First-principles data

Q: What does r2SCAN give for Al0.83Sc0.17N in the NaCl (B1) structure containing 8.33% lanthanum on the metal sites (zero external stress, random alloy modelled by one Al36Sc8La4N48 SQS) (remark: not checked against measurements)?
A: The lattice constant a is 4.301 angstrom.

Q: What does r2SCAN+rVV10 give for polar orthorhombic (space group No. 29) ZrO2 with Ca on 3.12% of cation sites, compensating V_O on 1.56% and uncompensated V_O on 3.12% of O sites (zero external stress, random alloy modelled by one Zr31CaO61 SQS) (remark: not checked against measurements)?
A: The ⟨ε^S⟩, static relative permittivity is 26.0, the average high-frequency dielectric constant ε∞ is 5.41, the static k value along the long a-axis at fixed strain is 21.6, the constant-strain static dielectric constant, b-axis component is 26.4 and the static dielectric constant along the polar c axis at fixed strain is 30.0.